Simulation summary

Zr2TaSe6, 2D form by r²SCAN -> lattice constant a 6.406 Å, height between the outermost atoms 3.186 Å
B2 ruthenium aluminide, Ru-site As (AsRu), 1 out of 16 by r²SCAN -> lattice constant a 2.992 Å, mean distance from the doped site to its 8 nearest neighbours 2.728 Å, change in volume per atom 0.976 %
tetragonal Sn6SiO8 in I-4m2, tetragonal, Sn-site Na (NaSn), 1 out of 12 by r²SCAN -> lattice constant a 7.304 Å, lattice constant c 10.07 Å, mean distance from the doped site to its 2 nearest neighbours 2.231 Å, change in volume per atom -3.289 %
Mg3Zn3S4Se2 in P3m1, P substituting for S (site 3 of 4), 25% P by r²SCAN -> lattice constant a 3.949 Å, lattice constant c 19.83 Å, mean distance from the doped site to its 4 nearest neighbours 2.416 Å, change in volume per atom 0.412 %
monoclinic Ag5Al3 in C2/m, monoclinic by r²SCAN -> lattice constant a 11.88 Å, lattice constant b 2.946 Å, lattice constant c 9.492 Å, density 7.818 g/cm³, mean distance to the nearest neighbour 2.752 Å, β of the conventional cell 127.5 °
tetragonal TaCo4 in I4/m, tetragonal by GGA-PBEsol -> lattice constant a 5.696 Å, lattice constant c 3.538 Å, density 12.06 g/cm³, mean distance to the nearest neighbour 2.421 Å, mean distance from Ta to its 12 nearest neighbours 2.560 Å
cubic TiVWMn in F-43m, cubic by r²SCAN -> lattice constant a 6.034 Å, density 10.21 g/cm³, mean distance to the nearest neighbour 2.613 Å, shortest distance between two atoms 2.613 Å
tetragonal Co4Ni5 in I4/mmm, tetragonal by r²SCAN -> lattice constant a 7.411 Å, lattice constant c 3.474 Å, density 9.210 g/cm³, mean distance to the nearest neighbour 2.440 Å, shortest distance between two atoms 2.423 Å
Mo3RuC2N2 in P-3m1, W substituting for Mo (next to 3 C and 3 N), 1 in 12 by r²SCAN -> lattice constant a 2.894 Å, lattice constant c 11.18 Å, mean distance from the doped site to its 6 nearest neighbours 2.143 Å, change in volume per atom 0.129 %
C40 chromium disilicide in P6222, hexagonal, Cr-site Cl (ClCr), 1 out of 9 by r²SCAN -> lattice constant a 4.421 Å, lattice constant c 6.431 Å, mean distance from the doped site to its 10 nearest neighbours 2.679 Å, change in volume per atom 4.925 %
trigonal Mo2Cr in P-3m1, trigonal, Mo-site Re (ReMo), 1 out of 18 by r²SCAN -> lattice constant a 4.311 Å, lattice constant c 2.664 Å, mean distance from the doped site to its 8 nearest neighbours 2.642 Å, change in volume per atom -0.261 %
rhombohedral Mg4Rh2AuCu in R-3m, rhombohedral by r²SCAN -> lattice constant a 4.425 Å, lattice constant c 21.70 Å
orthorhombic Mo4C3Si in Pmm2, orthorhombic, Si-site Ga (GaSi), 1 out of 4 by r²SCAN -> lattice constant a 2.961 Å, lattice constant b 5.993 Å, lattice constant c 5.220 Å, mean distance from the doped site to its 6 nearest neighbours 2.424 Å, change in volume per atom 0.406 %
tetragonal SnGe2As4 in P-42m, tetragonal by r²SCAN -> lattice constant a 5.532 Å, lattice constant c 5.718 Å
A15 Cr3Ru by r²SCAN -> lattice constant a 4.585 Å, density 8.856 g/cm³, mean distance to the nearest neighbour 2.360 Å, mean distance from Ru to its 12 nearest neighbours 2.563 Å; vs lab value: a = 4.673 Å (A15)
monoclinic Y6Sb5Se in C2/m, monoclinic by r²SCAN -> lattice constant a 7.529 Å, lattice constant b 13.02 Å, lattice constant c 7.521 Å, density 5.837 g/cm³, mean distance to the nearest neighbour 3.053 Å, β of the conventional cell 109.5 °
hexagonal Hf2CSi in P63/mmc, hexagonal, Si-site Ga (GaSi), 1 out of 8 by r²SCAN -> lattice constant a 3.271 Å, lattice constant c 13.41 Å, mean distance from the doped site to its 6 nearest neighbours 2.841 Å, change in volume per atom 0.514 %
triclinic Hf4TaSSe9 in P1, triclinic by r2SCAN+D3(BJ) -> lattice constant a 3.676 Å, lattice constant b 7.208 Å, lattice constant c 14.16 Å
CaF2-type platinum dialuminide, Pt-site Co (CoPt), 1 out of 8 by r²SCAN -> lattice constant a 5.866 Å, mean distance from the doped site to its 8 nearest neighbours 2.428 Å, change in volume per atom -1.757 %
orthorhombic ruthenium diboride, Ru-site Y (YRu), 1 out of 8 by r²SCAN -> lattice constant a 2.894 Å, lattice constant b 4.672 Å, lattice constant c 4.165 Å, mean distance from the doped site to its 8 nearest neighbours 2.399 Å, change in volume per atom 4.722 %
trigonal SrPt2Si in P3212, trigonal by r²SCAN -> lattice constant a 6.157 Å, lattice constant c 7.406 Å
trigonal TaSn3Se8 in P-3m1, trigonal by r2SCAN+D3(BJ) -> lattice constant a 3.745 Å, lattice constant c 24.92 Å
hexagonal TaWMo2Se8 in P-6m2, hexagonal, Mo-site Bi (BiMo), 1 out of 6 by r2SCAN+rVV10 -> lattice constant a 3.410 Å, lattice constant c 26.01 Å, mean distance from the doped site to its 6 nearest neighbours 2.826 Å, change in volume per atom 3.337 %
CuBiHfS4 in Imma, Ti substituting for Hf, 1 in 4 by r²SCAN -> lattice constant a 7.449 Å, lattice constant b 7.568 Å, lattice constant c 10.85 Å, mean distance from the doped site to its 6 nearest neighbours 2.498 Å, change in volume per atom -1.419 %
monoclinic GeSi2 in P2/m, monoclinic, Si-site P (PSi) (next to 2 Ge and 2 Si), 1 out of 16 by r²SCAN -> lattice constant a 6.755 Å, lattice constant b 3.895 Å, lattice constant c 9.483 Å, mean distance from the doped site to its 4 nearest neighbours 2.375 Å, change in volume per atom -0.662 %
eulytine (bismuth orthosilicate), Si-site Be (BeSi), 1 out of 6 by r²SCAN -> lattice constant a 10.23 Å, mean distance from the doped site to its 4 nearest neighbours 1.648 Å, change in volume per atom -2.266 %
Ru3Pt in P63/mmc, Mn substituting for Ru, 8.33% Mn by GGA-PBEsol -> lattice constant a 5.410 Å, lattice constant c 4.304 Å, mean distance from the doped site to its 12 nearest neighbours 2.674 Å, change in volume per atom -0.615 %
L21 Co2FeAl, Co-site In (InCo), 1 out of 16 by GGA-PBEsol -> lattice constant a 5.687 Å, mean distance from the doped site to its 8 nearest neighbours 2.585 Å, change in volume per atom 3.348 %
orthorhombic La3AlO in Cmcm, orthorhombic, La-site Y (YLa) (15-fold site), 1 out of 18 by r²SCAN -> lattice constant a 3.866 Å, lattice constant b 12.96 Å, lattice constant c 10.19 Å, mean distance from the doped site to its 2 nearest neighbours 2.333 Å, change in volume per atom -1.316 %
BiTeO3I in P21/c, Pb substituting for Bi, 1 in 4 by r2SCAN+D3(BJ) -> lattice constant a 9.325 Å, lattice constant b 7.214 Å, lattice constant c 7.954 Å, mean distance from the doped site to its 5 nearest neighbours 2.506 Å, change in volume per atom 3.179 %
akimotoite (MgSiO3) in R-3, Au substituting for Si, 25% Au by HSE -> lattice constant a 4.861 Å, lattice constant c 13.67 Å, mean distance from the doped site to its 6 nearest neighbours 2.037 Å, change in volume per atom 7.321 %
tetragonal AuInSn in P42/mmc, tetragonal by r²SCAN (remark: doubtful: the k-mesh, or the interpolation on it, may be too coarse) -> lattice constant a 4.655 Å, lattice constant c 6.758 Å